formula, case, method, remark, core-level In 3d binding-energy shift (relative to its element's mean in the defect-free film) [eV]
non-crystalline InGaZnO4 formed by cooling at 3 kelvin per picosecond, "In atom (neighbours O at 2.09, 2.13, 2.15, 2.24, 2.25 and 2.26 Å; nearest metal Ga at 2.89 Å; 2.22 Å from the defect) at an O vacancy (charge +2; the missing O was bonded to 3 In; nearest metals In at 2.2 Å, In at 2.3 Å, In at 2.4 Å, Zn at 2.8 Å and Ga at 3.4 Å)", r2SCAN ΔSCF, "not checked against measurements; a learned potential made the glass; includes a lasting rearrangement of the glass; without the cell's charged background, about 0.2 eV higher per unit of positive charge", -0.02